Formula & Symmetry & Case & Theory & Remark & Result \\
\hline
Mo (110), bare & - & reaction [C6H5N]H* + Hf(NMe2)4 → [C6H5N]Hf(NMe2)3* + HNMe2 (Hf(NMe2)4 = tetrakis(dimethylamido)hafnium) at a full inhibitor layer of aniline (bound by aniline → C6H6N* + ½ H2; 2.6 per nm²), 1.54 nm² cell, gas at 10 Pa & transition-state theory on r²SCAN+rVV10 & not checked against measurements; with estimated vibrations & log10 of the site-normalised net rate (s⁻¹) at 150 °C, parallel reactions not considered -10.9; log10 of the site-normalised net rate (s⁻¹) at 250 °C, parallel reactions not considered -10.0; log10 of the site-normalised net rate (s⁻¹) at 350 °C, parallel reactions not considered -9.4 \\
monoclinic ZrO$_{2}$(-111), hydroxylated (4.5 bridging OH per nm²) & - & inhibitor layer of butylphosphonic acid (bound by BuPO3H2 + OH* → PC4H10O3* + H2O), 1.33 nm² cell & ωB97M-V//r²SCAN+rVV10 & r2SCAN+rVV10 missed its lab check on layers' densities and losses & saturation coverage θ$_{sat}$ (filled until no sites remain or further molecules gain over 1.0 eV less than the first) 4.5 molecules per nm² \\
the reaction Al(CH3CH(CH2)CH3)F* → AlF* + CH3CH(CH2)CH3* on Al/Ni-terminated NiAl(110) & - & - & RPBE//rev-vdW-DF2 & this method puts whole depositions too far uphill & reaction energy for separately adsorbed reactants and products 0.86 eV \\
OH-terminated α-Al$_{2}$O$_{3}$(0001) with 15.3 bridging OH nm⁻² & - & band of the Mo-O stretch of O bonded to Al and Mo (one mode per cell) at the reacting site before the step O-MoF5* + H2O → O-MoF4(OH)* + HF (earlier: MoF6 binds at O-H and loses F as HF), 1.4 nm² cell & rev-vdW-DF2 & not checked against measurements & IR intensity per cell from the dynamic dipole normal to the surface 140 km/mol \\
a-InGaZnO$_{4}$ (low density, 4.75 g/cc) & - & O atom (bonded to 3 In; 3.32 Å from the defect) at an O vacancy (charge 0; the missing O was bonded to 2 In and 1 Ga; nearest metals Ga at 1.9 Å, In at 1.9 Å, In at 2.4 Å, Zn at 3.3 Å and Zn at 3.4 Å) & DFT (r2SCAN) & not checked against measurements; a learned potential made the glass; the structure isn't a minimum in HSE06; with the core hole its sign may differ & O 1s BE shift (initial state only) vs. mean O BE of the defect-free film 0.47 eV; initial-state ΔBE(O 1s) vs. the same atom without the defect -0.07 eV \\
dissociation step *RhCl(CO) → *RhCl + *CO on O/Rh(111) with 7.9 O atoms per nm² already on the surface & - & 1.01 nm² cell & r²SCAN+rVV10//rev-vdW-DF2 & the same calculation in rev-vdW-DF2 missed its lab check on clean surfaces' barriers; the barrier may be too high, as the path starts above the reactants' lowest state; the layer rearranges into a higher form than its reference, and a lower one may exist; the search may have missed a lower arrangement of the layer; the slab's lower magnetic state isn't used & coverage-induced shift of the transition-state energy from its clean-surface value, both relative to the gas phase 2.20 eV \\
m-hafnia & - & substitutional gold impurity at the hafnium site, charge 0, spin 1/2, about C1 symmetry, nucleus: Hf with 7 O at 2.04 to 2.25 Å, 3.49 Å from the atom with the most spin & PBEsol on HSE06 geometries & this charge is never the stable one; the isotropic part lacks core polarization & A$_{iso}$(¹⁷⁷Hf) -6.70 MHz; axial part (A∥ − A$_{iso}$)/2 of the ¹⁷⁷Hf hyperfine tensor 0.38 MHz \\
AlN(10-10) with 1 ML of NH$_{2}$ on Al and 1 ML of H on N (1 ML = one per top-layer atom of that element) & - & surface N atom (bonded to 3 H and Al; donating an H bond to N, donating an H bond to S; 0.1 Å above the adsorbate-free surface's top heavy atom) beside reacted H2S (split into SH (with no bond to the surface) and H (on N)), coverage 1.08 per nm² & r²SCAN ΔSCF on r²SCAN+rVV10 geometries & its lab check passed, but had no case like this; other products may be lower & N 1s binding energy (referenced to the vacuum level of the adsorbate-free surface, calibrated to one measured line) 403.84 eV; N 1s core-level shift with respect to the substrate line 2.98 eV; N 1s initial-state shift vs. the substrate line 1.76 eV; core-hole screening contribution to the N 1s BE shift relative to the substrate signal 1.22 eV \\
diplatinum silicide (Pt$_{2}$Si) & I4/mmm & interstitial chlorine atom & DFT (PBEsol) & not checked against measurements; a host atom left its site as it relaxed; may depend on the cell's size & formation energy relative to the most stable Cl site in the extreme Pt-rich limit, where a native defect has zero formation energy 1.93 eV; formation energy relative to the most stable Cl site in the extreme Si-rich limit, where a native defect has zero formation energy 2.43 eV; E$_{f}$ − E$_{f}$,min for Cl sites at mid-range chemical potentials 1.66 eV \\
Al2O3 on cation-terminated In0.5Ga0.5As(001) & - & As vacancy (charge +3; 1.9 Å into the In0.5Ga0.5As from the interface; nearest its centre are H at 1.3 Å, In at 2.5 Å and In at 2.9 Å) in a stack & PBEsol on HSE06 geometries & atoms' shifts narrowly missed their lab check; one small model of the interface; the alloy is an ordered stand-in; includes a wider rearrangement of the stack; a bond of the stack has broken & initial-state As 3d core-level shift (CLS) in binding energy due to the defect for a single atom at 4.3 Å from its centre (higher in value of 2 inequivalent sites there) 0.88 eV; Al 2p ΔBE due to the defect (initial state, single atom, r = 4.3 Å from the defect centre) 0.49 eV; As 3d ΔBE due to the defect (initial state, single atom, r = 4.4 Å from the defect centre) 0.58 eV \\
bare TiN(100) slab & - & reaction RuO4 → RuO3* + O* at a full inhibitor layer of ethanol (bound by EtOH → C2H5O* + ½ H2; 6.7 per nm²), 1.78 nm² cell, gas at 10 Pa & transition-state theory on r²SCAN+rVV10 & not checked against measurements; a higher saddle may lie on the way; a surface atom is drawn up, over an unknown barrier; from a constrained structure, not a true saddle; its electronic state is in doubt; the adsorbed precursor is ionized, so this holds only at about one per cell; with estimated vibrations & log10 of the site-normalised net rate (s⁻¹) at 150 °C, parallel reactions not considered 4.3; log10 of the site-normalised net rate (s⁻¹) at 250 °C, parallel reactions not considered 4.3; log10 of the site-normalised net rate (s⁻¹) at 350 °C, parallel reactions not considered 4.2 \\
amorphous Ta$_{36}$Si$_{14}$N$_{50}$ with one added Sn atom & - & relaxed from the largest voids, mean over sites & DFT (r2SCAN) & a learned potential made the glass & Q$_{B}$(Sn), relaxed site 0.56 e; volume enclosed by the zero-flux surfaces around Sn at its equilibrium site 19.3 Å^3; magnetic moment of Sn at its equilibrium site 0.0 Bohr magnetons; d$_{NN}$ of Sn at its relaxed site 2.30 Å \\
single N-for-O substitution in an amorphous oxide with cation composition In:Ga:Zn = 4:2:3 & - & at an O site originally bonded to Ga at 1.88 Å, Zn at 2.05 Å, Zn at 2.06 Å, In at 2.41 Å, Fermi level at the conduction band minimum, against ½N2 and ½O2 & hybrid DFT (HSE06) & a learned potential made the glass; not checked against measurements, and a related check on crystals missed; one site in one model & energy of formation for charge state +1 5.53 eV; energy of formation for charge state -1 3.30 eV \\
Si–O bond-breaking reaction in the etching of SiO$_{2}$ by aqueous OH⁻ with N(CH$_{3}$)$_{4}$⁺, modeled by the SiF$_{3}$-OSiH$_{3}$ cluster & - & 3 further explicit waters, etchant at 1 mol/L, its parts already together, associative path & PBE0-D3(BJ)/SMD//B3LYP-D4 & this method missed its lab check; the change with temperature is unreliable & log10 of the reaction rate per bond in 1/s from the Eyring equation at 80 °C with the preassociated etchant complex at 1 M 2.3 \\
gas-phase reaction Hacac → CH3C(O)CHC(CH2)OH + H & - & Hacac: acetylacetone (enol) & a collision-limit estimate on ωB97M-V//PBE0-D3(BJ) with Lindemann falloff & not checked against measurements & upper-limit log10 k (k in s⁻¹) at 300 °C with 100 Pa of N$_{2}$ as bath gas -18.5 \\
polar orthorhombic (Pca21) ZrO2 with uncompensated vacancies on 4.69% of the O sites & - & stress-free, Zr32O61 cell, single domain, axis 1 the long one and 3 along the polarization as counted from fluorite & hybrid DFT (HSE06) & not checked against measurements & C$_{44}$ 88 GPa; C$_{55}$ 84 GPa; C$_{66}$ 123 GPa \\
F_i defect in amorphous In-Zn oxide, cation ratio In:Zn = 1:5 & - & charge -1, as a fluoride ion, with F bonded to Zn at 1.99 Å, Zn at 2.15 Å, Zn at 2.15 Å & DFT (r2SCAN) & a learned potential made the glass & highest harmonic LVM wavenumber of the defect in a rigid host 346 1/cm; Bader effective charge of that F -0.79 e \\
Ta(NH)Br$_{4}$_ad on N-term. ε-TaN(10-11) & - & - & r²SCAN+rVV10//rev-vdW-DF2 & the same calculation in rev-vdW-DF2 missed its lab check & formation energy w.r.t. Ta(s) + HBr(g) + NH$_{3}$(g) + H$_{2}$(g) -9.51 eV \\
amorphous Si$_{3}$N$_{4}$ film surface with NH$_{2}$ and NH site densities of 4.3 and 4.3 nm⁻², respectively & - & HfCl4 adsorbed on a full inhibitor layer of acetylacetone (enol) (bound by Hacac + NH2* → C5H7O2* + NH3; 3.4 per nm²), less one molecule per cell,, 1.16 nm² cell, gas at 10 Pa & transition-state theory on rev-vdW-DF2//r²SCAN+rVV10 & not checked against measurements; one patch of a glass that a learned potential made; the slab has a lower form; with estimated vibrations & base-10 logarithm of the equilibrium fractional coverage of the intact adsorbate at 250 °C, without reactions -1.7 \\
α-cristobalite SiO$_{2}$(101) with 4.9 single Si-OH groups per nm² & - & etch step (*O)2SiF2 + HF(g) → (*O)SiF3 + *OH (HF breaking the Si-O back bond; once the site has reacted with 1 HF), 1.63 nm² cell & ωB97M-V//r²SCAN+rVV10 & r2SCAN+rVV10 missed its lab check on barriers; a higher saddle may lie on the way & activation energy E$_{a}$, referenced to the adsorbed state 1.43 eV; TS energy relative to separated reactants 0.85 eV; reverse barrier 1.10 eV \\
Si-terminated Mo$_{3}$Si(110) with an adlayer of N(CH$_{3}$)$_{2}$ & - & 1.35 nm² cell & RPBE//rev-vdW-DF2 & not checked against measurements & adsorbate formation energy, averaged over all adsorbates at 5.2/nm², with respect to CH$_{4}$(g), NH$_{3}$(g) and H$_{2}$(g) 2.74 eV; adsorbate formation energy, averaged over all adsorbates at 5.9/nm², with respect to CH$_{4}$(g), NH$_{3}$(g) and H$_{2}$(g) 3.00 eV \\
Ru(0001) with 4.0 F per nm² on its terrace & - & etch step *RuF3 + *F → RuF4(g) (the Ru is an adatom, and takes F from the terrace), 1.01 nm² cell & transition-state theory on rev-vdW-DF2//r²SCAN+rVV10 & not checked against measurements; a higher saddle may lie on the way; a structure isn't fully relaxed; its electronic state is in doubt; the products lie above the transition state & lg(k/s⁻¹) for passage over the barrier at 25 °C 1.8; lg(k/s⁻¹) for passage over the barrier at 250 °C 6.4; lg(k/s⁻¹) for passage over the barrier at 600 °C 8.8 \\
gaseous Zr(vinyl)Cl3 & - & name: trichloro(vinyl)zirconium & ωB97X-D3(BJ) & - & zero-point energy 1.223 eV \\
gaseous NiBr(NH2)⁻ & - & doublet, anion of: amidobromonickel & ωB97X-D3(BJ) & - & zero-point energy 0.651 eV; harmonic frequency of the softest vibrational mode 92 1/cm; maximum harmonic vibrational wavenumber 3642 1/cm \\